DFT results

Formula & Space group & Case & Theory & Remark & Result \\
\hline
Bi$_{4}$La$_{2}$O$_{8}$BrCl & I4/mmm & - & LAK & - & calculated direct gap E$_{g}$,dir 2.176 eV \\
FeCoPdNi & P2/m & - & DFT-PBEsol & - & volume per atom 12 Å^3/atom \\
Pt$_{3}$SSe$_{2}$Te$_{3}$ & P3m1 & - & r2SCAN+rVV10 & - & enthalpy of formation -0.4 eV atom⁻¹ \\
Sc-Mn-Cu-Ga compound Sc$_{2}$MnCuGa$_{4}$ & Amm2 & - & WC & - & net magnetization 0.3 μB/atom \\
C$_{28}$H$_{24}$N$_{2}$O$_{4}$S$_{4}$ & P$\bar{1}$ & - & PBEsol+D3(BJ) & - & calculated direct gap E$_{g}$,dir 1.311 eV \\
Pb$_{3}$S$_{2}$Te & P$\bar{3}$m1 & P-3m1 order with 33% unlike pairs & DFT-r2SCAN & - & volume per atom 29 Å^3/atom \\
barium cobalt silicide BaCo$_{2}$Si & P6$_{3}$/mmc & -1.2% biaxial strain in the (0001) plane & DFT-PBEsol & - & a-axis length 3.978 Å; density 6.194 g/cm3; mean nearest-neighbour distance 2.485 Å; shortest Co nearest-neighbour distance 2.309 Å; longest Co bond length in the first coordination shell 2.347 Å; (0001) out-of-plane strain 0.453 % \\
AgLi$_{2}$AsSeS$_{3}$ & Cm & - & DFT-HSE06 & - & calculated band gap 2.5 eV \\
CF5NS2 & P-1 & +1% biaxial strain in the (100) plane & HSE06+BSE & - & lowest direct exciton binding energy 3.655 eV \\
NbCu7 & Fm-3m & - & DFT-PBEsol & - & net magnetization 0.2 μB/atom \\
TiSiC2 & P63mc & +3.6% shear strain between [0001] and [11-20] & DFT-PBEsol & doubtful & one-third of the trace of the high-frequency dielectric tensor 15.15; orientationally averaged refractive index in the long-wavelength limit 3.892 \\
Cd$_{2}$GeSiAs$_{4}$ & I$\bar{4}$2m & on the lattice of Cd2SnSiAs4 & DFT-r2SCAN & - & mean nearest-neighbour distance 2.506 Å; average nearest-neighbor distance at the 4-coordinate Ge site 2.551 Å \\
C$_{8}$H$_{12}$S$_{4}$ & P$\bar{1}$ & at 1.5 GPa & HSE06+D3 & - & calculated direct gap E$_{g}$,dir 2.626 eV \\
V-Pd-Co-Ni compound VPdCoNi & Pmmm & - & DFT-PBEsol & - & speed of sound (shear waves, polycrystal) 3.571 km/s; elastic-constant Debye temperature T$_{D}$ 520.8 K \\
C$_{2}$H$_{3}$N & P2$_{1}$/c & at 3 GPa & DFT (LDA) & - & m$_{h}$* (harmonic average over directions) 1.913 m₀ \\
NaSnBr3 & P1 & Cm order with 14% unlike pairs & DFT-HSE06 & - & calculated band gap 3.5 eV \\
Cu$_{4}$Mg$_{2}$SiGeS$_{6}$Se$_{2}$ & Cm & at 5 GPa & DSH & - & calculated band gap 2.8 eV \\
Pd-Co-Sn compound Pd$_{2}$CoSn & F$\bar{4}$3m & - & BEEF-vdW & - & density of states within about 0.2 eV of the Fermi energy 1.111 states/eV per atom; mean Fermi velocity ⟨v$_{F}$⟩ 3.237 10⁵ m/s; degree of spin polarisation around E$_{F}$ -61.57 %; largest atomic spin magnetic moment 1.426 Bohr magnetons \\
tungsten cobalt nickel silicide W$_{2}$CoNiSi$_{2}$ & R$\bar{3}$m & - & DFT-r2SCAN & - & calculated band gap 0.0 eV \\
Cs3KRb2O6 & Imm2 & biaxially strained by +2.4% in the (001) plane & SevenNet-l3i5 (machine-learned potential) & - & volume per atom 26 Å^3/atom \\
Al$_{4}$CO$_{4}$ & Cmc2$_{1}$ & +6.75% shear strain between [010] and [100] & DFT (LDA) & - & electron effective mass 0.39 m₀ \\
La-Ag-Ga-Al compound LaAgGa$_{2}$Al & I$\bar{4}$m2 & - & DFT-r2SCAN & - & density of states within about 0.2 eV of the Fermi energy 0.245 states/eV per atom \\
Mo-Co-Ir compound Mo$_{4}$Co$_{3}$Ir & Pmm2 & at 6 GPa & DFT-r2SCAN & - & longest Mo bond length in the first coordination shell 2.731 Å; volume change -1.971 % \\
GeCu$_{2}$O$_{4}$ & C2/c & -1.5% biaxial strain in the (110) plane & MACE-MPA-0 (machine-learned potential) & doubtful: it relaxed to a cell whose proportions differ from the given one's by over 8% & energy relative to the unstrained structure 1.875 meV atom⁻¹; ⟨σ$_{∥}$⟩ (tension positive) -1.641 GPa \\